Calculated properties

r²SCAN run on Zr10Bi7 (P-31m) finished: reflectance at a wavelength of 450 nm = 44 %, reflectance at a wavelength of 550 nm = 48 %, reflectance at a wavelength of 633 nm = 52 %, reflectance at a wavelength of 650 nm = 54 %
r²SCAN run on Rh5Mg2GeB2 (No. 127) (remark: metallic, and in good metals electrons carry most of the heat) finished: B/G = 2.10, longitudinal sound velocity = 6.28 km/s, speed of sound (transverse waves) = 3.39 km/s, average sound velocity = 3.78 km/s, characteristic Debye temperature Θ = 483 K, minimum lattice thermal conductivity = 1.3 W m-1 K-1
r²SCAN run on W4InSe8 (No. 216) finished: magnetic moment per atom = 0.08 μ_B/atom
r²SCAN run on Ni2MnLa (No. 166) finished: average Bader volume per La atom = 23.1 Å³, average Bader volume per Mn atom = 15.6 Å³, average Bader volume per Ni atom = 17.6 Å³
r²SCAN+U run on CrAg2O2 (No. 164) finished: unscreened plasma frequency = 3.85 eV, rms Fermi velocity ⟨v_F²⟩^(1/2) = 4.80 ×10⁵ m/s, product of electrical resistivity ρ and carrier mean free path λ = 22.3 ×10⁻¹⁶ Ω m², ωp,min = 2.17 eV, largest principal plasma frequency = 4.45 eV, ρλ product along the best axis = 20.6 ×10⁻¹⁶ Ω m²
r²SCAN run on Pd9Ti2Ca (No. 123) finished: number of electrons in occupied 3d states per Ti atom = 2.6, occupied Ti 3d band centre relative to EF = -2.52 eV, number of electrons in occupied 4d states per Pd atom = 9.4, occupied Pd 4d band centre relative to EF = -2.84 eV
r²SCAN run on Ru3Ta2Y (No. 123) finished: DOS(EF) = 0.30 per eV per atom
r²SCAN run on PtNb5Ta2 (No. 139) finished: reflectance at a wavelength of 450 nm = 60 %, reflectance at a wavelength of 550 nm = 64 %, reflectance at a wavelength of 633 nm = 67 %, reflectance at a wavelength of 650 nm = 67 %
r²SCAN+rVV10 run on C12H5Cl2F4Hg2NO2 (No. 4) finished: number of electrons in occupied 2p states per C atom = 2.7, occupied C 2p band center relative to the valence band maximum = -4.54 eV, number of electrons in occupied 2p states per O atom = 4.4, occupied O 2p band center relative to the valence band maximum = -3.23 eV, number of electrons in occupied 3p states per Cl atom = 5.6, occupied Cl 3p band center relative to the valence band maximum = -1.64 eV
r²SCAN+rVV10 run on OsRb2Br4Cl2 (No. 12) finished: separation of the two highest valence bands in the VBM spin channel = 0.41 eV
r²SCAN run on InZr5 (No. 65) finished: second-order elastic constant C44 = 47.3 GPa, second-order elastic constant C55 = 71.7 GPa, second-order elastic constant C66 = 43.0 GPa
r²SCAN shifted to the HSE06 gap run on FeGe4P4 (No. 1) finished: static index of refraction (electronic only) = 3.78, ion-clamped dielectric constant = 14.3, n(589 nm) = 4.55, zero-frequency electronic birefringence Δn(0) = 0.207, 589 nm birefringence = 0.354, absorption threshold for vertical transitions at α = 1 μm⁻¹ = 1.96 eV
r²SCAN run on Ca3Cu2Al2 (Pbcm) finished: ρλ along the worst axis = 48.0 ×10⁻¹⁶ Ω m²
r²SCAN run on corundum-type Nb2Mg4O9 finished: bulk modulus B0 = 160 GPa
r²SCAN run on Fe6V5Ti (No. 65) finished: Vzz at the Ti nucleus = 0.08 ×10²¹ V/m², Ti-site field-gradient asymmetry parameter = 0.74, magnitude of e²qQ/h at the Ti site = 0.493 MHz, highest nuclear quadrupole resonance frequency of titanium = 0.100 MHz
r²SCAN+rVV10 run on ThSrK2Se4 (No. 10) finished: heat of formation = -1.98 eV/atom